Calculated properties

Crystal, System, Functional, Remark, Initial-state In 1s binding-energy shift (relative to its element's mean in the defect-free film) [eV], Initial-state In 1s binding-energy shift (relative to the same atom without the defect) [eV]
amorphous In-Ga-Zn oxide (In:Ga:Zn = 10:1:1), "In atom (bonded to 4 O and 1 H; to 5 O without the defect; 2.23 Å from the defect) at an O vacancy holding two H (charge +2; as one H on metal and a hydroxyl; the missing O was bonded to 2 In, 1 Ga and 1 Zn; nearest metals In at 2.1 Å, Zn at 2.2 Å, In at 2.2 Å, Ga at 2.4 Å and Ga at 3.7 Å)", r2SCAN meta-GGA, "not checked against measurements; a learned potential made the glass; without the cell's charged background, about 0.2 eV higher per unit of positive charge; with the core hole its sign may differ", 0.34, 0.52
glassy InGaZnO4, "In atom (bonded to 5 O; to 6 O without the defect; 2.50 Å from the defect) at an O vacancy holding two H (charge +2; as one H on metal and a hydroxyl; the missing O was bonded to 3 In and 1 Zn; nearest metals Zn at 1.7 Å, In at 2.2 Å, In at 2.3 Å, In at 2.5 Å and Zn at 3.0 Å)", r2SCAN meta-GGA, "not checked against measurements; a learned potential made the glass; without the cell's charged background, about 0.2 eV higher per unit of positive charge; with the core hole its sign may differ", 0.30, 0.27
"amorphous multicomponent oxide with In, Ga and Zn cations in a mole ratio of 5:1:6", "In atom (with a share of the trapped electrons; neighbours O at 2.20, 2.21, 2.22, 2.30 and 2.45 Å; nearest metal Ga at 2.71 Å; 1.98 Å from the defect) at an O vacancy (charge 0; the missing O was bonded to 1 In, 1 Ga and 2 Zn; nearest metals Ga at 1.5 Å, In at 2.0 Å, Zn at 2.1 Å, Zn at 2.8 Å and Zn at 2.9 Å)", r2SCAN meta-GGA, not checked against measurements; a learned potential made the glass; with the core hole its sign may differ, 0.25, 0.33
amorphous indium zinc oxide with an atomic In:Zn ratio of 2:1, "In atom (bonded to 5 O; 2.70 Å from the defect) at interstitial H (charge +1; as a hydroxyl; nearest metals Zn at 2.7 Å, In at 2.7 Å, In at 2.9 Å, Zn at 3.0 Å and In at 3.2 Å)", r2SCAN meta-GGA, "not checked against measurements; a learned potential made the glass; without the cell's charged background, about 0.2 eV higher per unit of positive charge; with the core hole its sign may differ", 0.10, 0.21